{"compound": "HfC", "space_group": "Fm-3m", "system": "Hf migration by the vacancy mechanism, self-diffusion, rich limits set by the pure elements or spontaneous vacancies, ignoring other compounds", "method": "RPBE on r2SCAN geometries", "remark": "the same calculation in r2SCAN missed its lab check; a lower path may be missing; diffusion in real samples may be far faster", "Ea for diffusion, equilibrium cv, Hf-rich [eV]": 12.04, "Ea for diffusion, equilibrium cv, C-rich [eV]": 10.92}